Na<sub>2</sub>SrCl<sub>4</sub> (space group Pbam, no. 55) by r2SCAN+rVV10 -> magnetization M 0.00 μB/atom
AgAl<sub>5</sub>S<sub>8</sub> (space group P4<sub>3</sub>32, no. 212) by r2SCAN+rVV10 -> magnetization M 0.00 μB/atom
Y<sub>2</sub>Pt (space group Pnma, no. 62) by r2SCAN meta-GGA -> magnetization M 0.00 μB/atom
Pt<sub>2</sub>PdSi (space group I4/mcm, no. 140) by r2SCAN meta-GGA -> magnetization M 0.00 μB/atom